Crystal; Space group; Method; Result
SnCu₂Ba; R3̄m; r2SCAN; "Im ε_inter at ħω = 3 eV 7.4; Im ε_inter at ħω = 5 eV 4.3"
TlK₂Br₃; Immm; r²SCAN with spin–orbit coupling; "valence-band spin splitting 0.00 meV; spin-splitting parameter α of the valence band 0.00 eV Å; conduction band spin-splitting energy 0.00 meV; coefficient α of the linear-in-k spin splitting in the conduction band 0.00 eV Å"
SnAlAgS₄; I4̄; r2SCAN; "electron density-of-states effective mass 0.30 m_0; effective density of states for electrons at room temperature 4.1e+18 cm^-3; energy offset of the second conduction band from the first 1.51 eV; effective hole mass 2.5 m_0; hole density-of-states effective mass 6.7 m_0; effective DOS N_v (T = 300 K) 4.3e+20 cm^-3"
TiY₂Rb₂Se₆; C2/m; r²SCAN+rVV10; "b-axis hole mass m_h,b 0.34 m_0; effective hole mass parallel to a 0.50 m_0; out-of-plane hole effective mass (⊥ ab) 12 m_0"